Calculated properties

When a (11-20)-oriented ordered YTe0.5S0.5 surface in P6_3/mmc, no. 194 (film 10.0 angstroms in thickness) is calculated with DFT (PBEsol), the D(E) averaged from about 0.2 eV below to about 0.2 eV above EF is 0.603 states/eV per atom.

We ran OFR2 on a (111)-oriented CuSn2 surface in Fm-3m, no. 225 (film 18.5 angstroms in thickness) and found that its D(E) averaged from about 0.2 eV below to about 0.2 eV above EF is 0.452 states/eV per atom.